Simulation summary

DFT-HSE06 predicts that Lu2TiO5 [C2/m] has a calculated E$_g$ (direct) of 4.52 eV.
DFT-HSE06 gives Br1 Cl1 Hg1 [Cmc2$_1$] a calculated E$_g$ (direct) of 3.70 eV.